First-principles data

α-cristobalite SiO2(101) with 4.9 F per nm², etch step (*O)3SiF + F(g) → (*O)2SiF2 + *O• (F• breaking the Si-O back bond, from the Si side), 1.63 nm² cell by HSE06-D3(BJ)//r2SCAN+rVV10 (remark: this method missed its lab check on barriers; a barrierless path may exist; semilocal DFT tends to lower or remove radicals' barriers) => intrinsic activation energy (relative to the adsorbed reactant) 0.14 eV, E_TS relative to the separated reactants 0.01 eV, reverse activation barrier, E_a,rev 0.78 eV, overall barrier height, max(E_j − E_i) for state j after state i 0.14 eV